{"formula": "monoclinic HfO2", "sg": "P21/c", "case": "interstitial Cu, net spin 0 μB at charge +1 and 1 μB at charge 0", "xc": "HISS", "remark": "one charge is never the lowest (negative U); such values missed their lab check", "relaxation energy in charge state +1, from the equilibrium geometry of charge state 0 [eV]": 1.38, "dimensionless Huang–Rhys coupling constant S for the defect relaxing in charge state +1 from its charge 0 geometry": 39, "effective vibrational quantum ħΩ at charge +1 along the generalized coordinate Q between charge states +1 and 0 [meV]": 31, "effective vibrational quantum ħΩ at charge 0 along the generalized coordinate Q between charge states +1 and 0 [meV]": 29}
{"formula": "β-N4Si3", "case": "H(i)–C(Si) complex, total magnetization (μB): 0 for q = -1, 1 for q = -2", "xc": "DFT-HSE06", "remark": "it has rearranged away from the named sites; one charge is never the lowest (negative U); from an extrapolated curve; such values missed their lab check", "relaxation energy in charge state -2, from the equilibrium geometry of charge state -1 [eV]": 2.21}
{"formula": "α-quartz O2Si", "case": "H(i)–Mg(Si) complex, spin magnetic moments of 0 and 1 μB in charge states +1 and 0, respectively, metastable in charge state 0", "xc": "DFT-HSE06", "remark": "it has rearranged away from the named sites; a lower electronic state was found; such values missed their lab check", "relaxation energy in charge state +1, from the equilibrium geometry of charge state 0 [eV]": 2.85, "relaxation energy in charge state 0, from the equilibrium geometry of charge state +1 [eV]": 4.86}
{"formula": "wurtzite GaN", "sg": "P63mc", "case": "Si on N's site, net spin 2 μB at charge +1 and 1 μB at charge 0", "xc": "DD-r²SCAN", "remark": "one charge is never the lowest (negative U); the same atoms are lower as another defect; such values missed their lab check", "relaxation energy in charge state +1, from the equilibrium geometry of charge state 0 [eV]": 0.52, "dimensionless Huang–Rhys coupling constant S for the defect relaxing in charge state +1 from its charge 0 geometry": 12, "effective vibrational quantum ħΩ at charge +1 along the generalized coordinate Q between charge states +1 and 0 [meV]": 36, "relaxation energy in charge state 0, from the equilibrium geometry of charge state +1 [eV]": 0.56, "dimensionless Huang–Rhys coupling constant S for the defect relaxing in charge state 0 from its charge +1 geometry": 12, "effective vibrational quantum ħΩ at charge 0 along the generalized coordinate Q between charge states +1 and 0 [meV]": 39}
{"formula": "α-Al2O3", "case": "Rh(Al), total magnetization (μB): 1 for q = +1, 0 for q = 0", "xc": "DD-r²SCAN", "remark": "such values missed their lab check", "relaxation energy in charge state +1, from the equilibrium geometry of charge state 0 [eV]": 0.99, "dimensionless Huang–Rhys coupling constant S for the defect relaxing in charge state +1 from its charge 0 geometry": 11, "effective vibrational quantum ħΩ at charge +1 along the generalized coordinate Q between charge states +1 and 0 [meV]": 85, "relaxation energy in charge state 0, from the equilibrium geometry of charge state +1 [eV]": 1.01, "dimensionless Huang–Rhys coupling constant S for the defect relaxing in charge state 0 from its charge +1 geometry": 11, "effective vibrational quantum ħΩ at charge 0 along the generalized coordinate Q between charge states +1 and 0 [meV]": 85}
{"formula": "diamond cubic Si", "sg": "Fd-3m", "case": "Al(i), total magnetization (μB): 1 for q = +2, 0 for q = +1", "xc": "DFT-r2SCAN", "remark": "one charge would lose its carrier to a band; such values missed their lab check", "relaxation energy in charge state +2, from the equilibrium geometry of charge state +1 [eV]": 0.01, "dimensionless Huang–Rhys coupling constant S for the defect relaxing in charge state +2 from its charge +1 geometry": 0.29, "effective vibrational quantum ħΩ at charge +2 along the generalized coordinate Q between charge states +2 and +1 [meV]": 33, "relaxation energy in charge state +1, from the equilibrium geometry of charge state +2 [eV]": 0.01, "dimensionless Huang–Rhys coupling constant S for the defect relaxing in charge state +1 from its charge +2 geometry": 0.29, "effective vibrational quantum ħΩ at charge +1 along the generalized coordinate Q between charge states +2 and +1 [meV]": 33}
{"formula": "bixbyite In2O3", "sg": "Ia-3", "case": "Li on In's site, on the In site with 6 O neighbours at a mean 2.19 Å, net spin 1 μB at charge +1 and 0 μB at charge 0", "xc": "DD-r²SCAN", "remark": "the same atoms are lower as another defect; such values missed their lab check", "relaxation energy in charge state +1, from the equilibrium geometry of charge state 0 [eV]": 0.81, "dimensionless Huang–Rhys coupling constant S for the defect relaxing in charge state +1 from its charge 0 geometry": 24, "effective vibrational quantum ħΩ at charge +1 along the generalized coordinate Q between charge states +1 and 0 [meV]": 29, "relaxation energy in charge state 0, from the equilibrium geometry of charge state +1 [eV]": 1.23, "dimensionless Huang–Rhys coupling constant S for the defect relaxing in charge state 0 from its charge +1 geometry": 38, "effective vibrational quantum ħΩ at charge 0 along the generalized coordinate Q between charge states +1 and 0 [meV]": 29}
{"formula": "3C-SiC", "sg": "F-43m", "case": "vacancy of Si, net spin 2 μB at charge 0 and 3 μB at charge -1, in a metastable form at charge 0", "xc": "HISS", "remark": "may be a broken-symmetry spin state; such values missed their lab check", "relaxation energy in charge state 0, from the equilibrium geometry of charge state -1 [eV]": 0.25, "dimensionless Huang–Rhys coupling constant S for the defect relaxing in charge state 0 from its charge -1 geometry": 3.8, "effective vibrational quantum ħΩ at charge 0 along the generalized coordinate Q between charge states 0 and -1 [meV]": 55, "relaxation energy in charge state -1, from the equilibrium geometry of charge state 0 [eV]": 0.25, "dimensionless Huang–Rhys coupling constant S for the defect relaxing in charge state -1 from its charge 0 geometry": 3.8, "effective vibrational quantum ħΩ at charge -1 along the generalized coordinate Q between charge states 0 and -1 [meV]": 55}
{"formula": "InGaZnO4", "sg": "P2/m", "case": "N on O's site, with its cations ordered, on the O site with 2 Ga + 2 Zn neighbours at a mean 2.03 Å, net spin 2 μB at charge +1 and 1 μB at charge 0, in a metastable form at charge +1", "xc": "DD-r²SCAN", "remark": "one charge is never the lowest (negative U); such values missed their lab check", "relaxation energy in charge state +1, from the equilibrium geometry of charge state 0 [eV]": 0.79, "dimensionless Huang–Rhys coupling constant S for the defect relaxing in charge state +1 from its charge 0 geometry": 24, "effective vibrational quantum ħΩ at charge +1 along the generalized coordinate Q between charge states +1 and 0 [meV]": 26, "relaxation energy in charge state 0, from the equilibrium geometry of charge state +1 [eV]": 1.08, "dimensionless Huang–Rhys coupling constant S for the defect relaxing in charge state 0 from its charge +1 geometry": 30, "effective vibrational quantum ħΩ at charge 0 along the generalized coordinate Q between charge states +1 and 0 [meV]": 32}
{"formula": "beta-Ga2O3", "sg": "C2/m", "case": "H(i)–Va(O) complex, O site, CN = 3 (Ga), d_avg = 1.91 Å, M = 0 μB (q = +3), 1 μB (q = +2), metastable at q = +3", "xc": "DFT-HSE06", "remark": "it has rearranged away from the named sites; one charge is never the lowest (negative U); the pair isn't bound at some charges; from an extrapolated curve; such values missed their lab check", "relaxation energy in charge state +2, from the equilibrium geometry of charge state +3 [eV]": 1.92}
{"formula": "GeSi3", "sg": "P-4m2", "case": "Rh(Si), ordered alloy, 4-fold Si-coordinated 1c site, mean host bond length 2.36 Å", "xc": "r²SCAN with HSE06 band edges", "remark": "unreliable, as a larger cell changes the relaxation energy greatly; this method missed its lab check on levels", "relaxation energy E_rel (hole capture, initial charge 0) [eV]": 0.20, "average phonon energy for hole capture in charge state 0 [meV]": 29}
{"formula": "HfZrO4", "sg": "Pc", "case": "vacancy of O, on the O site with 2 Hf + 2 Zr neighbours at a mean 2.19 Å, net spin 1 μB at charge -1 and 0 μB at charge -2", "xc": "HISS", "remark": "such values missed their lab check", "relaxation energy in charge state -1, from the equilibrium geometry of charge state -2 [eV]": 0.83, "dimensionless Huang–Rhys coupling constant S for the defect relaxing in charge state -1 from its charge -2 geometry": 20, "effective vibrational quantum ħΩ at charge -1 along the generalized coordinate Q between charge states -1 and -2 [meV]": 33, "relaxation energy in charge state -2, from the equilibrium geometry of charge state -1 [eV]": 0.75, "dimensionless Huang–Rhys coupling constant S for the defect relaxing in charge state -2 from its charge -1 geometry": 18, "effective vibrational quantum ħΩ at charge -2 along the generalized coordinate Q between charge states -1 and -2 [meV]": 33}
{"formula": "diamond-cubic Ge", "sg": "Fd-3m", "case": "F(i)–Va(Ge) complex, total magnetization (μB): 1 for q = 0, 2 for q = -1", "xc": "DFT-HSE06", "remark": "the spin is unsure; such values missed their lab check", "relaxation energy in charge state 0, from the equilibrium geometry of charge state -1 [eV]": 0.10, "dimensionless Huang–Rhys coupling constant S for the defect relaxing in charge state 0 from its charge -1 geometry": 12, "effective vibrational quantum ħΩ at charge 0 along the generalized coordinate Q between charge states 0 and -1 [meV]": 9, "relaxation energy in charge state -1, from the equilibrium geometry of charge state 0 [eV]": 0.12, "dimensionless Huang–Rhys coupling constant S for the defect relaxing in charge state -1 from its charge 0 geometry": 14, "effective vibrational quantum ħΩ at charge -1 along the generalized coordinate Q between charge states 0 and -1 [meV]": 9}
{"formula": "zinc-blende GeSi", "sg": "F-43m", "case": "F(i)–Va(Ge) complex, chemically ordered alloy, total spin moment of 0 μ_B in the +1 charge state and 1 μ_B in the 0 charge state", "xc": "HISS", "remark": "the same atoms are lower as another defect; one charge is never the lowest (negative U); such values missed their lab check", "relaxation energy in charge state +1, from the equilibrium geometry of charge state 0 [eV]": 0.21, "dimensionless Huang–Rhys coupling constant S for the defect relaxing in charge state +1 from its charge 0 geometry": 13, "effective vibrational quantum ħΩ at charge +1 along the generalized coordinate Q between charge states +1 and 0 [meV]": 16, "relaxation energy in charge state 0, from the equilibrium geometry of charge state +1 [eV]": 0.19, "dimensionless Huang–Rhys coupling constant S for the defect relaxing in charge state 0 from its charge +1 geometry": 12, "effective vibrational quantum ħΩ at charge 0 along the generalized coordinate Q between charge states +1 and 0 [meV]": 16}